First-principles data

formula & space group & case & functional & remark & result \\
\hline
CuSi2P3 & Cc & P on Si's site, site 4a at 0.48 0.08 0.5, in the growth that favours it most & r²SCAN with HSE06 band edges & - & ΔH$_f$ (E$_F$ = E$_{VBM}$ + E$_g$/2) 0.93 eV \\
Sb16Se3 & R-3m & neutral Sb vacancy, site 6c at 0 0 0.32, Sb-rich & r²SCAN+rVV10 & - & defect formation energy (no ionic relaxation) 0.75 eV \\
LaGaTe$_2$ & P2$_1$/m & I incorporated on the Te sublattice, 2e site at (0.7, 0.25, 0.42), most favorable growth conditions for the defect & r²SCAN+rVV10 with HSE06 band edges & - & charge-state +1 formation energy (E$_F$ at the VB maximum) -0.28 eV; charge-state 0 formation energy (E$_F$ at the VB maximum) 1.23 eV \\
α-Al2O3 & R-3c & Fe on Al's site & hybrid DFT (HSE06) & shallow levels aren't counted & highest stable charge state 2 e; lowest stable net charge -2 e \\
Ba$_3$Hf$_2$O$_7$ & I4/mmm & Al incorporated on the Hf sublattice & r²SCAN with HSE06 band edges & further charges may be stable & emission linewidth at 300 K for electron capture by the 0 charge state 0.61 eV \\
Cd5SeS4 & R3m & Se vacancy & DD-RSH-CAM & further charges may be stable & (+2/0) thermodynamic transition level above the valence band edge 1.22 eV; (+2/0) thermodynamic transition level below the conduction band edge 1.00 eV \\
chalcopyrite silver thiogallate & - & Sr incorporated on the Ag sublattice, defect formation energy minimized over growth conditions & r²SCAN with HSE06 band edges & - & ΔH$_f$ (E$_F$ = E$_{VBM}$ + E$_g$/2) 1.34 eV \\
VSiO$_3$ & C2/c & - & r²SCAN+U & - & ΔE$_f$ -2.74 eV/atom \\